Calculated properties

[RPBE] hexagonal BaVSe3 (P63/mmc), spins ferromagnetic (remark: doubtful: it includes the strain energy of another functional's geometry): formation energy = -1.13 eV per atom
[DFT (PBE)] Sr2GeSi2O8 (P4bm, #100): formation energy = -2.57 eV per atom
[vdW-DF-cx] In3AlP2Sb2 (R3m, #160) (remark: doubtful: it includes the strain energy of another functional's geometry): formation energy = -0.09 eV per atom
[DFT (r2SCAN)] CoCu2 (P-3m1, #164) (remark: doubtful: it includes the strain energy of another functional's geometry): formation energy = 0.09 eV per atom
[DFT (PBEsol)] HfZr2N3 (Cmmm): formation energy = -1.97 eV per atom
[DFT (PBEsol)] GaAlAsSb (P3m1, #156): formation energy = -0.18 eV per atom
[DFT (r2SCAN)] Cd2SeTe (R-3m, #166): formation energy = -0.51 eV per atom
[DFT (PBEsol)] In4Al2B2Sb3As5 (C2): formation energy = 0.05 eV per atom
[DFT-LDA] HfTa3Al2C2 (P3m1, #156) (remark: doubtful: it includes the strain energy of another functional's geometry): formation energy = -0.64 eV per atom
[r2SCAN+D3(BJ)] Ge3Sb4 (P6_3/m, #176) (remark: doubtful: it includes the strain energy of another functional's geometry): formation energy = 0.35 eV per atom
[DFT (PBEsol)] Cu3Zn3P4 (P-43m, #215): formation energy = 0.03 eV per atom
[DFT (r2SCAN)] Pb2SnTiO6 (P4/mmm, #123) (remark: doubtful: it includes the strain energy of another functional's geometry): formation energy = -2.11 eV per atom
[PW91] CdMn2ZnTe4 (R3m, #160) (remark: doubtful: it includes the strain energy of another functional's geometry): formation energy = -0.25 eV per atom
[PBE+U] NaCrMnO4 (Pnma, #62): formation energy = -2.09 eV per atom
[DFT (r2SCAN)] Ga4Al3Sb7 (R3m): formation energy = -0.24 eV per atom
[PET-OMAD-S (machine-learned potential)] Cu3PS4 (Pm, #6): formation energy = -0.22 eV per atom
[DFT (PBEsol)] LaScAl2O6 (P-3m1, #164): formation energy = -3.15 eV per atom
[PET-OMAD-S (machine-learned potential)] WNb3 (Pmma): formation energy = -0.01 eV per atom
[rev-vdW-DF2] Ga2NP (P-3m1): formation energy = 0.25 eV per atom
[DFT (PBEsol)] YSc2AlN4 (P2/m, #10): formation energy = -1.74 eV per atom
[DFT (PBEsol)] Hf2ZrTiN4 (Pmm2) (remark: doubtful: it includes the strain energy of another functional's geometry): formation energy = -1.92 eV per atom
[rVV10] MoWS3Se (Pm, #6): formation energy = -0.84 eV per atom
[DFT (PBE)] Hg4S2SeTe (P3m1) (remark: doubtful: it includes the strain energy of another functional's geometry): formation energy = -0.11 eV per atom
[DFT-LDA] BaSnTi2O6 (Pmm2, #25) (remark: doubtful: it includes the strain energy of another functional's geometry): formation energy = -3.05 eV per atom
[DFT (PBEsol)] Sn2GeSi (P3m1, #156): formation energy = 0.10 eV per atom
[DFT (r2SCAN)] PbCu2S2 (I4/mmm, #139): formation energy = -0.35 eV per atom
[SevenNet-l3i5 (machine-learned potential)] NbBiCl (R3m, #160) (remark: doubtful: it includes the strain energy of another functional's geometry): formation energy = -0.50 eV per atom
[DFT (PBE)] ZrTiSi4 (F222): formation energy = -0.53 eV per atom
[r2SCAN+D3(BJ)] CdHgTe2 (Cm, #8), Cm order with 39% unlike pairs: formation energy = -0.35 eV per atom
[PBE+D3(BJ)] ZrSe2 (Fm-3m): formation energy = -1.04 eV per atom
[RPBE] LaSn2Ge2 (P-3m1, #164) (remark: doubtful: it includes the strain energy of another functional's geometry): formation energy = -0.24 eV per atom
[DFT (PBEsol)] Li2BC2 (I4/mmm): formation energy = 0.80 eV per atom